Computed values

DD-PBE0 on HSE06 geometries gives the P-F pair (P_Si–F_i) in 4H-SiC [P63mc] (4H polytype, charge +1, spin 1/2, on the quasi-cubic site of Si, about C1 symmetry, nucleus: Si with 4 C at 1.86 to 1.90 Å, 1.9 Å from the atom with the most spin) (remark: this charge is never the stable one; the isotropic part lacks core polarization) a ²⁹Si Fermi contact term of 10.7 MHz and an anisotropic part b of the silicon-29 hyperfine interaction (where A∥ = a + 2b) of 0.61 MHz.
DFT-HSE06 gives the Bi-vacancy pair (Bi_Si–Va_Si) in diamond cubic Si [Fd-3m] (charge 0, spin 1/2, about Cs symmetry, nucleus: Si with 3 Si at 2.34 to 2.36 Å, with the most spin, mean of 2 alike) (remark: the ground state is unsure; may be spin-contaminated; the isotropic part lacks core polarization) a ²⁹Si Fermi contact term of -283 MHz and an anisotropic part b of the silicon-29 hyperfine interaction (where A∥ = a + 2b) of -50.0 MHz.